compound  symmetry  functional  magnitude of e²qQ/h at the K site [MHz]  frequency of the uppermost K NQR line [MHz]  electric field gradient V_zz at Li [×10²¹ V/m²]  asymmetry parameter of the electric field gradient at Li  magnitude of e²qQ/h at the Li site [MHz]  frequency of the uppermost Li NQR line [MHz]
LiKCsI₃  Cmcm, #63  r2SCAN+rVV10  0.684  0.348  -0.066  0.15  0.064  0.032